Calculated properties

- 4H-silicon carbide, (Cl(C) + H(i)) complex, 4H polytype, charge +2, on the C site with 4 Si at 1.89 Å: r2SCAN Bader charge of Si (one atom 0.5 Å from the defect's centre) 2.71 e, Bader charge of C (mean over 3 atoms 1.9 Å from the defect's centre) -2.71 e, Bader charge of Si (mean over 2 atoms 3.0 Å from the defect's centre) 2.73 e, Bader charge of Si (one atom 3.1 Å from the defect's centre) 2.73 e, Bader charge of Si (mean over 2 atoms 3.4 Å from the defect's centre) 2.71 e, Bader charge of Si (one atom 3.5 Å from the defect's centre) 2.72 e